Calculated properties

Crystal & Space group & Theory & Magnetic moment [μB per atom] \\
\hline
UAuSi & Pnma, orthorhombic & DFT-PBE & 0.96 \\
Sr$_2$PbSnS$_4$ & P2/m, monoclinic & r2SCAN+rVV10 & 0.00 \\